At the LAK with a full core hole on r2SCAN geometries level, an O atom (neighbours Ga at 1.96 Å (which has 4 O), Zn at 2.01 Å (4 O), Zn at 2.09 Å (4 O), In at 2.14 Å (5 O)) in amorphous In-Ga-Zn-O (In:Ga:Zn = 2:2:1) (non-defective cell, melt-quench realization 5, spectrum broadened by 1 eV, photon energies calibrated using the experimental ZnO peak) (remark: such values missed their lab check; a learned potential made the glass) shows an onset energy of the oxygen K-edge NEXAFS spectrum at the 0.25 Mb level of 532.44 eV, an absorption-weighted mean photon energy ⟨E⟩ at the O K edge from 528 to 548 eV of 538.11 eV, an oxygen K-edge absorption peak energy (1st of 3 peaks) of 534.5 eV, a photon energy of O K-edge absorption peak 2 of 3 of 537.6 eV and an E_peak (O K-edge absorption, peak 3 of 3) of 543.8 eV.
According to r2SCAN+rVV10 on rescaled r2SCAN geometries, I at an interstitial site in aluminum [Fm-3m] (I on the Al site with the host atom pushed off it, p(HI) = p(H2) = 1 bar, assuming no compound formation) (remark: not checked against measurements; the small cell strains the interstitial, raising its energy) has a base-10 logarithm of the solid solubility of iodine at 100 °C in atoms per matrix atom of -90.7, a base-10 logarithm of the solid solubility of iodine at 400 °C in atoms per matrix atom of -52.0 and a base-10 logarithm of the solid solubility of iodine at 800 °C in atoms per matrix atom of -33.9.